According to vdW-DF3-opt1, Cd3HgSeS3 in Amm2 (remark: doubtful: it includes the strain energy of another functional's geometry) has an energy of mixing from Cd3HgS4 and Cd3HgSe4 in the Amm2 structure of 1.503 meV/atom.